Calculated properties

neutral aqueous hydrolysis of Si(OH)3-F at the Si–F bond, neat H₂O, associative path, 3 added explicit H₂O
functional: ωB97M-V/C-PCM//B3LYP-D4
remark: this method missed its lab check
Gibbs free energy of activation ΔG‡ at 25 °C for the greatest climb from the reactants or any previously reached minimum: 84.7 kJ mol⁻¹
log10 of the Eyring rate constant per bond (s⁻¹) in pure water at 25 °C: -2.0